rock salt-type AlN:Er (16.7% of cations), zero stress, one Al40Er8N48 special quasirandom structure (SQS) / DFT-r2SCAN (remark: not checked against measurements) / unit-cell dimension a 4.225 Å
gaseous trimethoxy(phenyl)silane (SiPh(OMe)3), C atom (bonded to H and 2 C; C-C 1.39 Å; the lower in binding energy of 2 such; one of 2 alike), isolated molecule / r2SCAN on r2SCAN+rVV10 geometries / Bader charge on C in the ground state 0.05 e / C Bader charge (core-hole state, incl. hole charge) -1.25 e
PtAl2 in Fm-3m, F trapped at a vacancy of Al, F next to 2 Al, one Pt atom moved from its own site to a site of Al, including the vacancy's formation, F taken from F2 gas, removed Al referred to the pure element / RPBE on rescaled r2SCAN geometries (remark: not checked against measurements) / heat of solution without zero-point correction -0.15 eV / energy of solution corrected for zero-point vibrations using r2SCAN frequencies -0.13 eV
amorphous In-Ga-Zn oxide (In:Ga:Zn = 2:1:1), O atom (bonded to 1 In, 1 Ga and 1 Zn; 2.74 Å from the defect) at an O vacancy holding one H (charge +1; as H on metal; the missing O was bonded to 1 In and 2 Ga; nearest metals In at 1.9 Å, Ga at 2.4 Å, Ga at 2.7 Å, Zn at 3.2 Å and Zn at 3.3 Å) / HSE06 on r2SCAN geometries (remark: such values missed their lab check; a learned potential made the glass) / ¹⁷O quadrupolar coupling constant C_Q 5.75 MHz
non-crystalline In–Ga–Zn oxide with [In]:[Ga]:[Zn] = 2:2:1, O atom (bonded to 2 In and 1 Ga at 1.81 to 2.13 Å) (the lower in coupling of 2 such), pristine structure from quench run 3 / LAK on r2SCAN geometries (remark: such values missed their lab check; a learned potential made the glass) / ¹⁷O quadrupolar coupling constant C_Q 4.38 MHz
reaction Rh(CH3C(O)CHC(CH2)O)(acac)* → Rh(acac)* + CH3C(O)CHC(CH2)O* on Si-terminated MnP-type RhSi(011) (axes b < a < c), acac: acetylacetonate / harmonic transition-state theory on r2SCAN+rVV10//rev-vdW-DF2 (remark: the same calculation in rev-vdW-DF2 missed its lab check on barriers; the surface itself rearranges; the saddle is mainly another motion than the bond's breaking) / log10(kf/s⁻¹) at 200 °C 10.3 / log10(kf/s⁻¹) at 300 °C 10.6 / log10(kf/s⁻¹) at 400 °C 10.8 / base-10 logarithm of the per-site reverse rate constant in s⁻¹ at 300 °C and unit coverages -0.7
low quartz (silicon dioxide), Mg_Si–Sn_Si center, net spin moment: 1 μB for charge -1, 0 μB for charge -2, metastable defect configuration for charge -2 / DFT-HSE06 / charge-state transition level (-1/-2) referenced to the VBM 3.35 eV / charge-state transition level (-1/-2) under the CBM 4.48 eV
Mn at the Σ9 (114)[1-10] symmetric tilt grain boundary in bcc Mo, one solute atom per 0.84 nm² / RPBE (remark: the same calculation in r2SCAN missed its lab check) / minimum segregation energy over all sites, relative to a substitutional site in bulk Mo (negative if bound) -0.82 eV
amorphous-phase Ga2O3, H atom (neighbours Ga at 1.58 Å (which has 3 O), Ga at 1.73 Å (5 O); nearest O at 2.46 and 2.48 Å) at an O vacancy holding one H (charge 0; as H on metal; the missing O was bonded to 3 Ga; nearest metals Ga at 2.2 Å, Ga at 2.4 Å, Ga at 2.6 Å, Ga at 3.1 Å and Ga at 3.3 Å) / LAK on r2SCAN geometries (remark: a learned potential made the glass; this form is never the stable one in HSE06) / atomic s spin population ρs in the PAW sphere 0.003 electrons
gaseous ZnMe2(NMe3)⁺, doublet, cation of: dimethyl(trimethylamine)zinc / ωB97X-D3(BJ) / Hirshfeld spin pop. per CH3 ligand (max) 0.69 / Hirshfeld spin population on the trimethylamine ligand 0.01
lanthanum–gallium co-doped tetragonal Hf0.5Zr0.5O2 (P42/nmc), on 3.12% and 3.12% of cation sites respectively, with 1.56% of O sites vacant as compensation, zero stress, one Hf15Zr15LaGaO63 special quasirandom structure (SQS) / r2SCAN+rVV10 / effective coordination number around La 7.7 / mean La bond length 2.443 Å / effective coordination number around Hf 6.6 / mean Hf bond length 2.138 Å / effective coordination number around Zr 6.5 / mean Zr bond length 2.145 Å
WC-type tantalum mononitride, Cd_Ta center / DFT-PBEsol (remark: not checked against measurements) / ΔE^f (hydrostatic, ΔV/V0 = -1.5%) 116 meV / ΔE^f (hydrostatic, ΔV/V0 = +1.5%) -121 meV / formation energy relative to the unstrained crystal at -2% biaxial strain in the (001) plane 366 meV / formation energy relative to the unstrained crystal at +2% biaxial strain in the (001) plane -421 meV / change in defect formation energy at -1% strain under uniaxial stress along [100] 75 meV / change in defect formation energy at +1% strain under uniaxial stress along [100] -65 meV
pair of neutral As and Os atoms in vacuum, ΔE = E_pair − ΣE_atom, lowest electronic state identified / scalar-relativistic Hartree-Fock (remark: not checked against measurements) / interatomic potential energy U(r) at r = 0.8 Å 509.2 eV / interatomic potential energy U(r) at r = 0.9 Å 313.7 eV
wurtzite AlN doped with 4.17% Nd on the cation sites, zero stress, one Al46Nd2N48 special quasirandom structure (SQS) / DFT-HSE06 / piezoelectrically stiffened longitudinal sound velocity along the c axis 10.38 km s⁻¹
LiPtIn2 in Fm-3m, r2SCAN structure / DFT-HSE06 / average carrier speed at the Fermi level 14.1 ×10⁵ m/s
2H-aluminium nitride, B_Al center, energetically preferred configuration in each charge state / DFT-HSE06 (remark: not checked against measurements) / charge-state transition level (+1/0) referenced to the VBM 0.50 eV / pressure coefficient of the (+1/0) transition level relative to the valence band maximum -35 meV/GPa / pressure coefficient of EC − ε(+1/0) 78 meV/GPa
amorphous HfO2 with 6.7 OH groups/nm², surface Hf atom (bonded to 6 O and H; 3.3 Å below the adsorbate-free surface's top heavy atom) beside intact adsorbed SiHMe3, θ = 0.84 nm⁻² / HSE06 ΔSCF on r2SCAN+rVV10 geometries (remark: its lab check passed, but had no case like this; one small patch, and a learned potential made the glass; its calibration, in a metal, may not carry over; less sure for a transition metal in a compound) / EB(Hf 4f7/2) (adsorbate-free surface E_vac = 0, calibrated to one experimental line) 20.72 eV
unpassivated silicon (100) in the p(2×2) tilted-dimer structure, surface Si atom (bonded to 3 Si, and to F of the adsorbate; 0.3 Å below the adsorbate-free surface's top heavy atom) beside reacted HF (split into F (on Si) and H (on Si)), θ = 0.85 nm⁻² / r2SCAN on r2SCAN+rVV10 geometries (remark: other products may be lower) / Bader charge on Si in the ground state 0.90 e / Si Bader charge (core-hole state, incl. hole charge) -0.24 e
magnesia in Fm-3m, cubic, S_O center, M_tot = 1 μ_B at q = +1, M_tot = 0 μ_B at q = 0 / DFT-HSE06 / charge-state transition level (+1/0) referenced to the VBM 0.60 eV / charge-state transition level (+1/0) under the CBM 5.94 eV
gas-phase reaction Rh(allyl)3 + NH3 → Rh(allyl)2(NH2) + propene / ωB97M-V//PBE0-D3(BJ) (remark: not checked against measurements) / enthalpy change of the reaction at 298 K 81.9 kJ/mol / ΔG_rxn at 298 K and 1 bar 71 kJ/mol / ΔG_rxn at 500 K and 1 bar 64 kJ/mol / ΔG_rxn at 700 K and 1 bar 58 kJ/mol
untwisted (0°) bilayer of PtSe2 atop HfSe2 with the bottom-to-top stacking sequence AbC BcA, sites labeled bottom to top, uppercase for anions and lowercase for cations, strained to the same lattice parameter / optB86b-vdW (remark: not checked against measurements) / electrostatic potential of the top vacuum region relative to the bottom one -30.4 mV / interlayer shear frequency ωS in the rigid-layer model 10.6 1/cm / wavenumber of the rigid-layer breathing mode 26.0 1/cm
ZB gallium(III) arsenide, P_As center, Δμi = 0 for all elements, relative to the elemental phases / rev-vdW-DF2 with HSE06 band edges (remark: not checked against measurements) / defect formation energy at mid-gap -0.14 eV / energetically most favorable charge state, Fermi level halfway between VBM and CBM 0.00 e
Si2N2O in Cmc21, Fe on Si's site, charge -2, spin 2, about C1 symmetry, nucleus: Fe with 1 O at 1.88 Å and 3 N at 1.98 Å, part of the defect and with the most spin / r2SCAN on HSE06 geometries (remark: transition-metal guests' couplings missed their lab check; the orbital term is left out, and may be large) / isotropic ⁵⁷Fe hyperfine coupling constant A_iso -12.9 MHz / ⁵⁷Fe dipolar hyperfine parameter A_dip (A∥ = A_iso + 2A_dip) 5.12 MHz
initially bare amorphous InGaZnO4, after replacing 6.0 O per nm² by 2 Br each, removal of one surface atom as InBr3(g), 1.16 nm² cell / RPBE//r2SCAN+rVV10 (remark: not checked against measurements; a rebuilt layer, which a real surface needn't reach; an upper bound; one patch of a glass that a learned potential made) / E_rem, lowest value among the sites found, any ligands sourced from the surface 1.27 eV